Simulation summary

We ran r2SCAN molecular dynamics on one impact of a neutral 15 eV He atom on bare W(100) (incident along the normal, on a line that passes 0.90 Å from W at the top and 1.31 Å from W 1.5 Å below the top, slab at 0 K, depths below the host's highest atom, negative above it) (remark: one trajectory, not a mean) and found that its depth of the projectile (at 13.7 fs) is -0.49 Å, its depth of the projectile (at 16.7 fs) is -0.38 Å, its depth of the projectile (at 22.5 fs) is -0.51 Å, its depth of the projectile (at 28.3 fs) is -1.11 Å, its depth of the projectile (at 36 fs) is -2.56 Å and its depth of the projectile (at 41 fs) is -3.54 Å.